Calculated properties

When SnSiC2 (P63mc) (P3m1 order with 50% unlike pairs) is calculated with DFT-PBE (remark: doubtful: it includes the strain energy of another functional's geometry), the energy difference ΔE with respect to the P3m1 arrangement having 25% dissimilar-atom pairs is -10.22 meV per atom.
We ran DFT-PBEsol on Cd₂SSe (#156) (P3m1-type order, 38% pairs of dissimilar atoms) and found that its energy difference ΔE with respect to the P3m1 arrangement having 25% dissimilar-atom pairs is 0.235 meV per atom.
When GaAlN2 (P3m1) (P3m1 order with 50% unlike pairs) is calculated with RPBE+D3 (remark: doubtful: it includes the strain energy of another functional's geometry), the energy difference ΔE with respect to the P3m1 arrangement having 25% dissimilar-atom pairs is 0.158 meV per atom.
We ran MACE-MPA-0 (machine-learned potential) on Zn₂SeS (#186) (P3m1-type order, 50% pairs of dissimilar atoms) and found that its energy difference ΔE with respect to the P3m1 arrangement having 25% dissimilar-atom pairs is -2.692 meV per atom.
We ran PET-OMAD-S (machine-learned potential) on TiSiC₂ (#156) (P3m1-type order, 38% pairs of dissimilar atoms) and found that its energy difference ΔE with respect to the P3m1 arrangement having 25% dissimilar-atom pairs is 21.23 meV per atom.
We ran PBE+D3(BJ) on Cd₂STe (#156) (P3m1-type order, 12% pairs of dissimilar atoms) and found that its energy difference ΔE with respect to the P3m1 arrangement having 25% dissimilar-atom pairs is -0.674 meV per atom.
We ran Stillinger-Weber (force field) on HgZnSe₂ (#156) (P3m1-type order, 12% pairs of dissimilar atoms) and found that its energy difference ΔE with respect to the P3m1 arrangement having 25% dissimilar-atom pairs is -0.006 meV per atom.
When In₂PSb (#156) (P3m1-type order, 38% pairs of dissimilar atoms) is calculated with revPBE (remark: doubtful: it includes the strain energy of another functional's geometry), the energy difference ΔE with respect to the P3m1 arrangement having 25% dissimilar-atom pairs is 2.320 meV per atom.
We ran DFT-r2SCAN on Mg3Zn5O8 (P3m1) (P3m1 order with 12% unlike pairs) (remark: doubtful: it includes the strain energy of another functional's geometry) and found that its energy difference ΔE with respect to the P3m1 arrangement having 25% dissimilar-atom pairs is 1.132 meV per atom.
When HfSiC₂ (#186) (P3m1-type order, 50% pairs of dissimilar atoms) is calculated with DFT-PBE (remark: doubtful: it includes the strain energy of another functional's geometry), the energy difference ΔE with respect to the P3m1 arrangement having 25% dissimilar-atom pairs is 61.23 meV per atom.
We ran PBE+D4 on In₄Te₂SeS (#156) (P3m1-type order, 12% pairs of dissimilar atoms) (remark: doubtful: it includes the strain energy of another functional's geometry) and found that its energy difference ΔE with respect to the P3m1 arrangement having 25% dissimilar-atom pairs is -0.893 meV per atom.
We ran DFT-PBEsol on MgZnSe₂ (#156) (P3m1-type order, 12% pairs of dissimilar atoms) and found that its energy difference ΔE with respect to the P3m1 arrangement having 25% dissimilar-atom pairs is -1.021 meV per atom.
When InGaN2 (P3m1) (P3m1 order with 12% unlike pairs) is calculated with GFN1-xTB (tight binding), the energy difference ΔE with respect to the P3m1 arrangement having 25% dissimilar-atom pairs is 16.76 meV per atom.
When PtSSe (P63mc) is calculated with PBE+D3(BJ), the energy difference ΔE with respect to the P3m1 arrangement having 25% dissimilar-atom pairs is -2.833 meV per atom.
When In₄TeSe₂S (#156) (P3m1-type order, 12% pairs of dissimilar atoms) is calculated with PBE+D4, the energy difference ΔE with respect to the P3m1 arrangement having 25% dissimilar-atom pairs is 0.323 meV per atom.
When MgZnO₂ (#156) (P3m1-type order, 38% pairs of dissimilar atoms) is calculated with PET-OMAD-S (machine-learned potential), the energy difference ΔE with respect to the P3m1 arrangement having 25% dissimilar-atom pairs is -1.889 meV per atom.
We ran DFT-r2SCAN on CdZnS2 (P63mc) (P3m1 order with 50% unlike pairs) and found that its energy difference ΔE with respect to the P3m1 arrangement having 25% dissimilar-atom pairs is 0.247 meV per atom.
When Pt4S3Se5 (P3m1) (P3m1 order with 38% unlike pairs) is calculated with PET-OMat-S (machine-learned potential) (remark: doubtful: it includes the strain energy of another functional's geometry), the energy difference ΔE with respect to the P3m1 arrangement having 25% dissimilar-atom pairs is 2.326 meV per atom.
We ran PET-OMat-S (machine-learned potential) on InAlN₂ (#156) (P3m1-type order, 12% pairs of dissimilar atoms) and found that its energy difference ΔE with respect to the P3m1 arrangement having 25% dissimilar-atom pairs is -0.268 meV per atom.
When HfSSe (#164) (P3̄m1-type order, 12% pairs of dissimilar atoms) is calculated with WC (remark: doubtful: it includes the strain energy of another functional's geometry), the energy difference ΔE with respect to the P3m1 arrangement having 25% dissimilar-atom pairs is -0.194 meV per atom.
We ran DFT-r2SCAN on MgCuO₂ (#187) (P3m1-type order, 50% pairs of dissimilar atoms) (remark: doubtful: it includes the strain energy of another functional's geometry) and found that its energy difference ΔE with respect to the P3m1 arrangement having 25% dissimilar-atom pairs is -82.00 meV per atom.
When Ga3Al5As8 (P3m1) (P3m1 order with 12% unlike pairs) is calculated with MACE-MPA-0+D3(BJ) (machine-learned potential), the energy difference ΔE with respect to the P3m1 arrangement having 25% dissimilar-atom pairs is 0.078 meV per atom.
When Ti₄S₅Se₃ (#156) (P3m1-type order, 30% pairs of dissimilar atoms) is calculated with rev-vdW-DF2 (remark: doubtful: it includes the strain energy of another functional's geometry), the energy difference ΔE with respect to the P3m1 arrangement having 25% dissimilar-atom pairs is -9.158 meV per atom.
We ran DFT-PBE on In₃GaAl₂N₆ (#156) (P3m1-type order, 12% pairs of dissimilar atoms) (remark: doubtful: it includes the strain energy of another functional's geometry) and found that its energy difference ΔE with respect to the P3m1 arrangement having 25% dissimilar-atom pairs is -2.720 meV per atom.
When Ga₃Al₅N₈ (#156) (P3m1-type order, 38% pairs of dissimilar atoms) is calculated with DFT-r2SCAN (remark: doubtful: it includes the strain energy of another functional's geometry), the energy difference ΔE with respect to the P3m1 arrangement having 25% dissimilar-atom pairs is 0.463 meV per atom.
When InScN₂ (#156) (P3m1-type order, 50% pairs of dissimilar atoms) is calculated with DFT (LDA), the energy difference ΔE with respect to the P3m1 arrangement having 25% dissimilar-atom pairs is 21.56 meV per atom.